DFT results

Compound, Space group, Functional, Mean Bader basin volume (Y) [Å³], Mean Bader basin volume (O) [Å³], Mean Bader basin volume (N) [Å³]
Y6ON5, C2/m, r²SCAN, 13.2, 14.3, 16.1